Computed values

formula; case; functional; remark; base-10 logarithm of the reverse rate constant (s⁻¹) including zero-point energy at 125 °C; base-10 logarithm of the reverse rate constant (s⁻¹) including zero-point energy at 400 °C
trivalent Si center back-bonded to two Si atoms and one O atom near the Si(001)/HfSiO4 interface; 0.6 Å into the Si from interface 2, the lower (001) face of Si against HfSiO4, total charge +1, reaction: Si-H + H on an anion → bare Si + H2; r2SCAN + transition-state theory with a kT/h prefactor; "one path at one site in one model; the same calculation in HSE06 missed its lab check"; 10.4; 11.7
dangling bond on an N atom bonded to two Si and one Ga, near Si3N4/polar-Al0.25Ga0.75N interfaces; 1.1 Å into the amorphous Si3N4 from interface 1, the metal face, (0001), of Al0.25Ga0.75N against Si3N4, total charge 0, reaction: N-H + H′2 → N-H′ + HH′; HSE06 + transition-state theory with a kT/h prefactor; "one path at one site in one model; an end point may not be fully relaxed; more than one step, with one saddle converged; not checked against measurements"; -9.8; -0.3
host O atom near the interface of a-Al2O3 on a-InGaZn4O7; 5.1 Å into the amorphous Al2O3 from interface 2, total charge +1, reaction: O-H → H on another O, sought towards the channel's middle; HSE06 + transition-state theory with a kT/h prefactor; "one path at one site in one model; the products have a lower arrangement; not checked against measurements"; 6.5; 9.4
Ge_2Si≡Ge• defect near the interface of SiO2 on unstrained Si0.25Ge0.75(001); 0.5 Å into the Si0.25Ge0.75 from interface 2, total charge 0, reaction: Ge-H → bare Ge + H in a nearby bond; r2SCAN + transition-state theory with a kT/h prefactor; "one path at one site in one model; the products have a lower arrangement; the same calculation in HSE06 missed its lab check"; 4.3; 8.1
host O atom near the interface of a-HfO2 on a-InGaZnO4; 1.8 Å into the amorphous HfO2 from interface 1, total charge +1, reaction: O-H → H on another O, sought towards the channel's middle; r2SCAN + transition-state theory with a kT/h prefactor; "one path at one site in one model; not checked against measurements"; 8.1; 10.3
Si dangling bond back-bonded to two N and one O near the Si2N2O/Si(001) interface; 3.5 Å into the amorphous Si2N2O from interface 1, total charge 0, reaction: Si• + HCl → Si-Cl + H; r2SCAN+rVV10 + transition-state theory with a kT/h prefactor; "one path at one site in one model; an end point may not be fully relaxed; more than one step, with one saddle converged; the products have a lower arrangement; not checked against measurements"; 10.7; 11.8
a Si dangling bond (backed by one Ge, one O and one Si) near the interface of HfO2/SiO2 on Si0.5Ge0.5(001) strained to Si; 0.7 Å into the Si0.5Ge0.5 from interface 1, the upper (001) face of Si0.5Ge0.5 against SiO2, total charge 0, reaction: Si• + H2O → Si-OH + H; LC-ωPBE + transition-state theory with a kT/h prefactor; "one path at one site in one model; the released atom ends up bonded, not free; the products have a lower arrangement; not checked against measurements"; 0.9; 6.0
an O vacancy near the interface of amorphous HfO2 on amorphous SiO2; 1.5 Å into the amorphous SiO2 from interface 1, total charge 0, reaction: the O vacancy + H2 → 2 H on its cations; r2SCAN + transition-state theory with a kT/h prefactor; "one path at one site in one model; the H2 is bound to the site; not checked against measurements"; 3.3; 7.5